With r²SCAN, we obtain for intermetallic CsInGa2 (Imm2, No. 44) a theoretical density of 5.48 g/cm^3, an E_compound − E_competing phases of 4 meV/atom and a cohesive energy of 2.43 eV per atom.

Calculations on ThCu2Sn2 (P4/nmm) with r²SCAN yield an atomic volume of 20.8 A^3/atom.

Calculations on CaLa3Co4O12 (Im-3) (double counting: following, kelvin: 600) with PBEsol+DMFT at 600 K yield a proportion of states on the magnetic ions at the poorer edge of the DMFT band gap, defined as 0 if the gap is absent or set by a broad band of 0.0 %.

Calculations on magnesium iron molybdenum oxide (MgFeMo2O8) (C2/c, No. 15) with r2SCAN+U yield a magnetization M of 0.00 μB per atom.